Simulation summary

ZnSiAs2(101) [I-42d] on a BaSnO3(100) [Pm-3m] substrate by r²SCAN+rVV10 with HSE06 band edges -> valence offset (film less substrate) 2.28 eV, conduction offset (film less substrate) 1.39 eV
CdTe(100) [F-43m] on a ZnGeP2(110) [I-42d] substrate, lattice match 2 by r²SCAN+rVV10 with HSE06 band edges -> valence offset (film less substrate) -0.283 eV, conduction offset (film less substrate) -0.859 eV
MgBr2(0001) [P-3m1] on a CuInS2(101) [I-42d] substrate by r²SCAN+rVV10 with HSE06 band edges -> valence offset (film less substrate) -2.06 eV, conduction offset (film less substrate) 2.21 eV
OsAl2(001) [I4/mmm] on a BaS(100) [Fm-3m] substrate by r²SCAN+rVV10 with HSE06 band edges -> valence offset (film less substrate) 2.42 eV, conduction offset (film less substrate) 0.393 eV
Gd3NbO7(100) [Cmcm] on a SrBi2O4(100) [C2/m] substrate by r²SCAN+rVV10 with HSE06 band edges (remark: 4f levels left out) -> valence offset (film less substrate) -0.209 eV, conduction offset (film less substrate) 0.517 eV
MgS(100) [Fm-3m] on a GeTe(11-20) [R3m] substrate by r²SCAN+rVV10 with HSE06 band edges -> valence offset (film less substrate) -1.33 eV, conduction offset (film less substrate) 1.80 eV
PtF4(010) [Fdd2] on a SrGa4O7(100) [C2/c] substrate by r²SCAN+rVV10 with HSE06 band edges -> valence offset (film less substrate) -0.707 eV, conduction offset (film less substrate) -1.78 eV
InGaP2(100) [P-4m2] [zincblende (110)] on a BaO2(001) [I4/mmm] substrate by r²SCAN+rVV10 with HSE06 band edges -> valence offset (film less substrate) 1.90 eV, conduction offset (film less substrate) -0.174 eV
P-4m2 AlGaAs2(112) [zincblende (110)] on Fd-3m Ge(110), fit 2 by r²SCAN+rVV10 with HSE06 band edges -> valence offset (film less substrate) -0.926 eV, conduction offset (film less substrate) 0.153 eV
InGaAs2(100) [P-4m2] [zincblende (110)] on a ZnTe(110) [F-43m] substrate by r²SCAN+rVV10 with HSE06 band edges -> valence offset (film less substrate) 0.205 eV, conduction offset (film less substrate) -1.27 eV
R-3m NaRhO2(0001) on R-3c IrF3(01-12) by r²SCAN+rVV10 with HSE06 band edges -> valence offset (film less substrate) 0.0328 eV, conduction offset (film less substrate) 0.0502 eV
GeO2(100) [P4_2/mnm] on a Si(100) [Fd-3m] substrate, lattice match 2 by r²SCAN+rVV10 with HSE06 band edges -> valence offset (film less substrate) -3.41 eV, conduction offset (film less substrate) -0.779 eV
Ba2ZrS4(001) [I4/mmm] on a TaON(100) [P2_1/c] substrate by r²SCAN+rVV10 with HSE06 band edges -> valence offset (film less substrate) 1.20 eV, conduction offset (film less substrate) -0.517 eV
Li2Te(111) [Fm-3m] on a TeO2(100) [P4_12_12] substrate by r²SCAN+rVV10 with HSE06 band edges -> valence offset (film less substrate) 2.05 eV, conduction offset (film less substrate) 0.840 eV
BaCu2O2(100) [I4_1/amd] on a MnF2(101) [P4_2/mnm] substrate by r²SCAN+rVV10 with HSE06 band edges -> valence offset (film less substrate) 1.21 eV, conduction offset (film less substrate) -1.03 eV
Fm-3m K2SiF6(110) on I-42d CuInS2(110) by r²SCAN+rVV10 with HSE06 band edges -> valence offset (film less substrate) -5.03 eV, conduction offset (film less substrate) 3.99 eV
ScF3(110) [Pm-3m] on a CuInSe2(110) [I-42d] substrate by r²SCAN+rVV10 with HSE06 band edges -> valence offset (film less substrate) -5.87 eV, conduction offset (film less substrate) 2.18 eV
F-43m CdTe(100) on Amm2 BaTiO3(100), fit 2 by r²SCAN+rVV10 with HSE06 band edges -> valence offset (film less substrate) 1.25 eV, conduction offset (film less substrate) -0.975 eV
AlN(10-10) [P6_3mc] on a BeO(10-10) [P6_3mc] substrate by r²SCAN+rVV10 with HSE06 band edges -> valence offset (film less substrate) 1.82 eV, conduction offset (film less substrate) -2.14 eV
P42/mnm GeO2(100) on P-3m1 Ge2Sb2Te5(0001) by r²SCAN+rVV10 with HSE06 band edges -> valence offset (film less substrate) -3.80 eV, conduction offset (film less substrate) -0.382 eV
Bi2MoO6(100) [Pca2_1] on a SrBi2Ta2O9(100) [Cmc2_1] substrate by r²SCAN+rVV10 with HSE06 band edges -> valence offset (film less substrate) 0.489 eV, conduction offset (film less substrate) -0.201 eV
YNiBi(110) [F-43m] on a ZrO2(100) [P4_2/nmc] substrate by r²SCAN+rVV10 with HSE06 band edges -> valence offset (film less substrate) 4.30 eV, conduction offset (film less substrate) -1.18 eV
InSb(110) [F-43m] on an Ag2BaGeS4(001) [I-42m] substrate by r²SCAN+rVV10 with HSE06 band edges -> valence offset (film less substrate) 0.764 eV
Pnma SnSe(100) on Pnma SnS(100) by r²SCAN+rVV10 with HSE06 band edges -> valence offset (film less substrate) 0.0727 eV, conduction offset (film less substrate) -0.173 eV
Zn2SnO4(101) [Imma] [spinel (111)] on a HfO2(111) [Fm-3m] substrate by r²SCAN+rVV10 with HSE06 band edges -> valence offset (film less substrate) 2.33 eV, conduction offset (film less substrate) -0.291 eV
SrCN2(01-12) [R-3m] on a WSe2(0001) [P6_3/mmc] substrate, lattice match 2 by r²SCAN+rVV10 with HSE06 band edges -> valence offset (film less substrate) -0.274 eV, conduction offset (film less substrate) 2.72 eV
MgAl2O4(110) [Fd-3m] on a BaTiO3(010) [Amm2] substrate, lattice match 2 by r²SCAN+rVV10 with HSE06 band edges -> valence offset (film less substrate) -0.553 eV, conduction offset (film less substrate) 3.20 eV
GeO2(110) [P4_2/mnm] on a BP(110) [F-43m] substrate by r²SCAN+rVV10 with HSE06 band edges -> valence offset (film less substrate) -2.05 eV, conduction offset (film less substrate) -0.255 eV
R-3m KYS2(10-14) on P3221 SiO2(10-10) by r²SCAN+rVV10 with HSE06 band edges -> valence offset (film less substrate) 2.14 eV, conduction offset (film less substrate) -2.47 eV
Fd-3m Ge(111) on Fm-3m CeO2(111) by r²SCAN+rVV10 with HSE06 band edges -> valence offset (film less substrate) 2.22 eV, conduction offset (film less substrate) -0.586 eV
CoCr2O4(100) [Fd-3m] on a ZnCr2O4(100) [Fd-3m] substrate by r²SCAN+rVV10 with HSE06 band edges -> valence offset (film less substrate) 0.289 eV, conduction offset (film less substrate) -0.113 eV
Fm-3m MgO(100) on P-3m1 MgI2(0001) by r²SCAN+rVV10 with HSE06 band edges -> valence offset (film less substrate) 0.590 eV, conduction offset (film less substrate) 3.14 eV